hexagonal ZnIr₃ [No. 187]
functional: MACE-MPA-0 (machine-learned potential)
heat of formation: -0.03 eV/atom